At the r²SCAN level, Ga-for-Ni substitution in amorphous Ni50Zr50 (site-averaged) (remark: not checked against measurements; a learned potential made the glass; only 2 sites gave a value; sites were chosen for an easy hop of the host's atom) shows an energy gained on bringing a Ni vacancy from far away to a neighbouring site of 0.10 eV and an E_m (hop into adjacent Ni vacancy) of 0.46 eV.
At the HSE06 on r2SCAN geometries level, heavily tellurium-doped AlSb (F-43m, 1.1×10²¹ dopant atoms/cm³ on 6.25% of the antimony sites) (periodically arranged neutral impurities, cell dimensions from r2SCAN+rVV10 for the undoped crystal, no spin-orbit interaction) (remark: not checked against measurements) shows a shift of the lowest split CBM level upon doping of -0.113 eV, an unfolded spectral weight of the lowest component of the split conduction band minimum of 91 %, a shift of the second-lowest split CBM level upon doping of 0.144 eV and a spectral weight of the second-lowest sublevel of the split CBM of 8 %.
At the ωB97M-V/SMD//B3LYP-D4 level, the reaction of F⁻ and NH4⁺ with GeH(GeH3)2-GeH3 in water breaking the Ge-Ge bond (cluster model of Ge) (direct mechanism with no adduct intermediate, 3 additional explicit waters, preformed etchant complex at 1 mol/L) (remark: this method missed its lab check) shows a ΔE_el(separated reactants → reactant complex) of -34.1 kJ mol⁻¹, an electronic energy change from the separated reactants to the intermediate in which the bond is broken and the central atom bears a new group of 91.1 kJ mol⁻¹, an electronic energy of the second transition state relative to the separated reactants, Ge-O forms and H transfer of 117.4 kJ mol⁻¹ and an electronic energy of the post-reaction complex with respect to the separated reactants of 19.3 kJ mol⁻¹.
According to HSE06 on r2SCAN geometries, an O atom (bonded to 3 In and 1 Ga; 3.99 Å from the defect) (the higher in coupling of 2 such) at interstitial H (charge -1; as H on metal; nearest metals Ga at 1.6 Å, In at 2.5 Å, In at 2.8 Å, In at 3.0 Å and Ga at 3.2 Å) in amorphous In-Ga oxide (In:Ga = 2:1) (remark: such values missed their lab check; a learned potential made the glass; usually not the lowest form at this charge) has a C_Q(¹⁷O) of 3.42 MHz.
According to r2SCAN with half a core hole, an O atom (neighbours Ga at 1.80 Å (which has 3 O), Ga at 1.86 Å (4 O), Zn at 1.99 Å (4 O); 2.76 Å from the defect) at an O vacancy (charge +2; the missing O was bonded to 2 Ga and 1 Zn; nearest metals Ga at 2.1 Å, Zn at 2.6 Å, Zn at 3.0 Å, Ga at 3.3 Å and Zn at 3.4 Å) in amorphous oxide of Ga and Zn in the atomic ratio 1:5 (remark: such values missed their lab check; a learned potential made the glass) has an O K-edge absorption onset shift relative to the same atom without the defect of -0.54 eV and an O K-edge XANES centroid shift (same atom, with defect minus without) of -0.14 eV.
At the r²SCAN level, an excess Mg atom in non-crystalline Si4O5N2 (cell average, taking the minimum-energy configuration from each cell) (remark: not checked against measurements; a learned potential made the glass) shows a transition level ε(2+/0) measured from the VBM of 1.81 eV.
According to HSE06, the magnesium–vacancy pair moving on the beryllium sublattice in wurtzite beryllium oxide (path: the lowest for long-range travel within one plane, charge -2) (remark: a rival form or path lies close; not checked against measurements) has a lowest eigenvalue of the saddle-point elastic dipole tensor relative to the orientation-averaged ground state (positive for lattice expansion) of -6.1 eV, an intermediate principal value of the saddle-point elastic dipole tensor relative to the orientation-averaged ground state (positive = expansive) of 1.1 eV and a max. principal value of the migration dipole tensor, transition state minus orientational average of the ground state (> 0 for expansion) of 5.4 eV.
According to transition-state theory on RPBE//r2SCAN+rVV10, the reaction Ga-O-H* + TiCl4 → Ga-O-TiCl3* + HCl (next cycle's ligand exchange; following O-H* + GaMe3 → O-GaMe2* + CH4 and then O-GaMe2* + H2O → O-GaMe(OH)* + CH4 and then O-GaMe(OH)* + H2O → O-Ga(OH)2* + CH4; the grafted Ga is bonded to one O and one OH of the surface) on α-cristobalite SiO2(101) surface with 4.9 single silanol groups/nm² (cell area 1.63 nm²) (remark: r2SCAN+rVV10 missed its lab check on barriers; the starting surface has a lower form) has a log10(r/s⁻¹) per free site from the gas at 1 Torr and 300 °C of -2.0 and a log10(r/s⁻¹) per free site from the gas at 1 Torr and 400 °C of -1.6.
According to harmonic transition-state theory on rev-vdW-DF2, the reaction Ru(CH2CHCHCH2)(PhEt)* → Ru(CH2CHCHCH)(PhEt)* + H* on Ru(0001) (PhEt: ethylbenzene) (remark: this method missed its lab check on barriers; a bond is so stretched that an adsorbate may be little more than its pieces) has a log10 of the forward rate coefficient in s⁻¹ at 200 °C of 9.0, a log10 of the forward rate coefficient in s⁻¹ at 300 °C of 9.7 and a log10 of the forward rate coefficient in s⁻¹ at 400 °C of 10.1.
According to LDA on r2SCAN+rVV10 geometries, an orthorhombic (Pca2_1) Hf0.5Zr0.5O2(001) ferroelectric capacitor with O-terminated IrO2(100) electrodes at zero bias (8 cation planes thick, ordered alloy, rutile IrO2 strained to fit the film, abrupt single-domain model, polarization counted from cubic fluorite, with 1/2 O removed and 1/2 F added for each outermost cation at its top interface) (remark: not checked against measurements; an electrode reconstructed; such voltages were far off in lab checks, mostly with the wrong sign) has a built-in potential difference at zero D field (electron SBH, top minus bottom) of -0.39 V.
According to RPBE//rev-vdW-DF2, Si3H8 adsorbed on Si-terminated Mo3Si(110) precovered with 7.4 Br per nm² (1.35 nm² cell) (remark: the same calculation in rev-vdW-DF2 missed its lab check on clean surfaces; it may split as it lands; it binds differently on the clean surface) has a coverage-induced change in adsorption energy from the clean surface (positive if weaker) of 1.19 eV.
At the CCSD(T)//ωB97X-D3(BJ) level, the gas-phase dissociative ionization e⁻ + SnCl2(NHMe2) → SnCl2⁺ + HNMe2 + 2 e⁻ (remark: not checked against measurements) shows a thermochemical threshold at 0 K of 11.21 eV.
According to PBEsol on r2SCAN geometries, one impact of a neutral 5 eV Cl atom on reconstructed β-Si3N4(0001) surface, free of adsorbates (incident along the normal, aimed at a point 0.1 Å from the highest Si atom, on a line that passes 0.10 Å from Si 0.6 Å below the top and 1.66 Å from N at the top, slab at 0 K, at the moment of the greatest force on the projectile) (remark: not checked against measurements; one trajectory, not a mean) has a relative potential energy (reference: substrate at rest, projectile far from the surface) of 2.55 eV.
According to r2SCAN+rVV10 on rev-vdW-DF2 geometries, an ordered monolayer of the carboxylic acid C7H6O2 (R-COOH → RCOO* + ½ H2, R = phenyl) on bare Re(0001) (3.81 molecules per nm², 2 per cell) (remark: not checked against measurements; a ring has leant over, and binds through its carbons) has an energy of reaction per attached molecule starting from the unfunctionalised substrate and the gas (negative if downhill) of -2.22 eV.
According to ωB97M-V//r2SCAN+rVV10, the etch reaction CuCl(s) + SMe2(g) → CuCl(SMe2)(g) of crystalline CuCl (F-43m) (remark: only r2SCAN+rVV10 has a lab check's verdict) has an energy of the overall reaction per atom removed of 0.62 eV.
At the rev-vdW-DF2 level, the step Al(N,N'-dimethylacetamidinate)I2* → AlI2* + N,N'-dimethylacetamidinate* on Al-terminated NiAl(100) (Me-amd: N,N'-dimethylacetamidinate) (remark: this method missed its lab check; a bond is so stretched that an adsorbate may be little more than its pieces; the surface itself rearranges; only an estimate, as no saddle converged; further bonds break past the saddle) shows an intrinsic activation energy of the surface step, from the adsorbed reactant of 1.04 eV.